Crystal & Space group & Functional & Result \\
\hline
Ga$_{2}$TlNaCl$_{8}$ & R-3 & r²SCAN with spin–orbit coupling & SOC-induced valence-band spin splitting 0.00 meV; linear-in-k valence-band spin-splitting parameter 0.00 eV Å; spin splitting Δ$_{CB}$ 0.00 meV; spin-splitting parameter α of the conduction band 0.00 eV Å \\
Ca$_{5}$O$_{6}$H$_{2}$ & P-3m1 & r²SCAN with spin–orbit coupling & SOC-induced valence-band spin splitting 0.00 meV; linear-in-k valence-band spin-splitting parameter 0.00 eV Å; spin splitting Δ$_{CB}$ 0.00 meV; spin-splitting parameter α of the conduction band 0.00 eV Å \\
CeTl$_{4}$Se$_{4}$ & C2/m & r²SCAN with spin–orbit coupling & SOC-induced valence-band spin splitting 0.00 meV; linear-in-k valence-band spin-splitting parameter 0.00 eV Å; spin splitting Δ$_{CB}$ 0.00 meV; spin-splitting parameter α of the conduction band 0.00 eV Å \\
Cs2CuAuI6 & I4/mmm & r²SCAN with spin–orbit coupling & SOC-induced valence-band spin splitting 0.00 meV; linear-in-k valence-band spin-splitting parameter 0.00 eV Å; spin splitting Δ$_{CB}$ 0.00 meV; spin-splitting parameter α of the conduction band 0.00 eV Å \\
potassium barium phosphate (KBaPO$_{4}$) & Pnma & r²SCAN with spin–orbit coupling & SOC-induced valence-band spin splitting 0.00 meV; linear-in-k valence-band spin-splitting parameter 0.00 eV Å; spin splitting Δ$_{CB}$ 0.00 meV; spin-splitting parameter α of the conduction band 0.00 eV Å \\
SnSr$_{2}$SbP & P2$_{1}$/m & r²SCAN with spin–orbit coupling & SOC-induced valence-band spin splitting 0.00 meV; linear-in-k valence-band spin-splitting parameter 0.00 eV Å; spin splitting Δ$_{CB}$ 0.00 meV; spin-splitting parameter α of the conduction band 0.00 eV Å \\
C$_{7}$H$_{8}$N$_{2}$O$_{2}$ & P-1 & r²SCAN with spin–orbit coupling & SOC-induced valence-band spin splitting 0.00 meV; linear-in-k valence-band spin-splitting parameter 0.00 eV Å; spin splitting Δ$_{CB}$ 0.00 meV; spin-splitting parameter α of the conduction band 0.00 eV Å \\
germanium phosphide (GeP) & Cmc2$_{1}$ & r²SCAN with spin–orbit coupling & SOC-induced valence-band spin splitting 3 meV; spin splitting Δ$_{CB}$ 4 meV \\
LiHfIrSi & F-43m & r²SCAN with spin–orbit coupling & SOC-induced valence-band spin splitting 50 meV; linear-in-k valence-band spin-splitting parameter 0.34 eV Å; spin splitting Δ$_{CB}$ 0.00 meV; spin-splitting parameter α of the conduction band 0.16 eV Å \\
Rb3NbF8 & P63mc & r²SCAN with spin–orbit coupling & SOC-induced valence-band spin splitting 0.00 meV; spin splitting Δ$_{CB}$ 0.00 meV \\
C19H14F2O5 & P-1 & r²SCAN with spin–orbit coupling & SOC-induced valence-band spin splitting 0.00 meV; linear-in-k valence-band spin-splitting parameter 0.00 eV Å; spin splitting Δ$_{CB}$ 0.00 meV; spin-splitting parameter α of the conduction band 0.00 eV Å \\
C$_{12}$H$_{9}$NO$_{4}$S$_{2}$ & P-1 & r²SCAN with spin–orbit coupling & SOC-induced valence-band spin splitting 0.00 meV; linear-in-k valence-band spin-splitting parameter 0.00 eV Å; spin splitting Δ$_{CB}$ 0.00 meV; spin-splitting parameter α of the conduction band 0.00 eV Å \\